DFT results

Q: What does HSE06 give for CdAg2GeTe3Se (space group Cm, No. 8)?
A: The calculated band gap is 0.6 eV.

Task: estimate the r2SCAN result for CsCl-type TiC.
Answer: calculated band gap 0.0 eV